Calculated properties

The recoil ejection of H from the surface of p(2×2)-reconstructed Si(100) slab (initially adsorbate-free, tilted dimers) with HF added at an areal density of 6.8 nm⁻² (3.729 eV primary knock-on atom H, 1.88 Å deeper than the outermost atom, 1 H–Si bond to the slab, directed along the normal toward vacuum, 1.18 nm² cell, 0 K, one simulation) was studied in r²SCAN molecular dynamics, where its E⊥(H) at t = 2.13 fs equals 2.59 eV, its E⊥(H) at t = 4.97 fs equals 1.10 eV, its E⊥(H) at t = 9.29 fs equals 0.48 eV, its E⊥(H) at t = 15.43 fs equals 0.23 eV, its E⊥(H) at t = 23.41 fs equals 0.15 eV and its E⊥(H) at t = 33.91 fs equals 0.13 eV.